First-principles data

formula & symmetry & system & functional & remark & magnetic moment per atom [μB/atom] & experiment \\
\hline
Au$_{5}$Mn & P-62m & 6 GPa & DFT-PBEsol & - & 0.70 & - \\
Ir$_{4}$MnEr & F-43m & - & DFT-HSE06 & not the ground state & 1.33 & - \\
TiCuF$_{6}$ & Fm-3m & - & MS1 & - & 0.12 & - \\
Co$_{4}$RhTi & F-43m & - & DFT-PBEsol & - & 1.02 & - \\
MnCo$_{2}$Sb & Fm-3m & lattice fixed to that of Co$_{2}$MnGa & DFT (LDA) & - & 1.17 & - \\
CrGeF$_{6}$ & P-1 & lattice fixed to that of CuGeF$_{6}$ & DFT (LDA) & - & 0.50 & - \\
AgNi2VS4 & P-42m & - & DFT-PBEsol & - & 0.20 & - \\
MoHfWO6 & P312 & - & DFT (LDA) & - & 0.00 & - \\
MnCu2Al3 & Cmmm & - & DFT-r2SCAN & - & 0.00 & - \\
Ni$_{5}$Pt & Cmmm & lattice fixed to that of CoNi$_{5}$ & DFT (LDA) & - & 0.52 & - \\
RuLaBa$_{2}$O$_{6}$ & R-3 & +1.5% (0001) biaxial strain, out-of-plane dimension fixed & DFT (LDA) & not the ground state & 0.29 & - \\
L12 FePt3 & Pm-3m & +1.6% biaxial strain in the (001) plane, other dimensions held & MVS & not the ground state & 1.28 & unstrained FePt3 (disordered, Fm-3m): saturation moment per atom 1 μB (disordered by plastic deformation, 24.9 at.% Fe) \\
Ga$_{2}$CuRh$_{4}$Cr & P4/mmm & 7.5 GPa & DFT-HSE06 & - & 0.00 & - \\
NiCrO$_{3}$ & R-3 & - & DFT (LDA) & - & 0.00 & - \\
Ni$_{5}$Fe$_{4}$ & I4/mmm & - & DFT-PBEsol & - & 1.52 & - \\
V$_{3}$S$_{2}$Se$_{3}$Te & Cm & - & HISS & - & 0.38 & - \\
Na2MnSnS4 & I-4, tetragonal & at the lattice parameters of Na2MnSnSe4 & DFT-HSE06 & doubtful: it relaxed to a cell whose proportions differ from the given one's by over 8% & 0.00 & - \\
gamma′-Co$_{3}$Ti & - & +2.4% (110) biaxial strain, out-of-plane dimension fixed & BLYP+SOC & - & 0.68 & - \\
GaMn & Cmcm & applied [100]–[010] shear of +1.2% & r²SCAN+rVV10 & - & 1.66 & - \\
GaFe$_{5}$ & C2/m & +2.4% [010] uniaxial strain & DFT-PBEsol & - & 1.84 & - \\
Pt$_{8}$Co & I4/mmm & 10 GPa & mBEEF & - & 0.37 & - \\
EuOH & R-3m & (0001)-plane biaxial strain: -4.5% & optPBE-vdW & - & 2.00 & - \\
PbMn$_{2}$BaGe & Cmcm & - & DFT-r2SCAN & not the ground state & 1.60 & - \\
ZnFeY$_{2}$O$_{6}$ & R-3 & lattice fixed to that of La$_{2}$FeZnO$_{6}$ & DFT-PBEsol & - & 0.20 & - \\